Calculated properties

crystal; space group; system; theory; remark; result
HfCu4Al; #216; neutral Hf on the Cu site, relative to the pure elements, supercell of 48 atoms; r²SCAN+SOC; doubtful: it includes the strain energy of another functional's geometry; defect formation energy 1.82 eV
CaPdAgSi2; -; (100)-oriented slab, ~10 Å thick, outermost Ag replaced by Cu; DFT (r2SCAN); -; work function 4.11 eV
C15b MgCu4Sn; -; Sn-site Pb, 1 out of 4; DFT-PBEsol; -; substitution energy 0.70 eV
Mn2Pd4SnSb; #166; Mn-site Cr, 1 out of 8; DFT-PBEsol; -; substitution energy 0.47 eV
Cu2ZrS3; C2/m; (001) surface, 12.8 Å film; r²SCAN+D3(BJ)-ATM; -; ionization energy 4.75 eV
super-Cmcm InSb; -; -; BEEF-vdW; -; density of states within about 0.4 eV of the Fermi level 0.357 states/eV per atom
LiYW2O8; #13; neutral W on the Y site, 48-atom simulation cell; DFT-PBEsol; -; "theoretical widest gap near the Fermi level 2.516 eV; theoretical gap between filled and empty levels 0.295 eV"
Zn7S6Te; #160; neutral Te on the Zn site (site 2 of 7), 42-atom simulation cell; BEEF-vdW; -; "net spin moment of the cell 0.000 μB; largest spin moment on one atom 0.000 μB"
YTaN2; R-3m; La substituting for Y, 1 in 7; rev-vdW-DF2; doubtful: it includes the strain energy of another functional's geometry; substitution energy 1.43 eV
GdAl; -; (110)-oriented slab, ~8 Å thick, outermost Al replaced by Mg; DFT-PBEsol; -; net moment 3.83 μB/atom
SrZnC2N4; #11; -; hybrid DFT (HSE06); -; "lattice constant a 3.617 Å; lattice constant b 6.466 Å; lattice constant c 10.11 Å"
TeAsCl; #156; two-dimensional (2D) nanosheet, 1-layer; HSE06+D3(BJ); doubtful; electron affinity 3.38 eV
LaPd4Sn6; I-42m; (001) surface, 10.0 Å film; hybrid DFT (HSE06); -; theoretical band gap 0.00 eV
TaTiRu4Rh2Al4; #107; -; DFT (r2SCAN); -; volume 14.0 Å³/atom
Sr5N2S2; #12; -; optB88-vdW; -; theoretical band gap 0.82 eV
Pt12Al3Ga; #111; -; DFT-PBEsol; -; energy of formation -0.65 eV/atom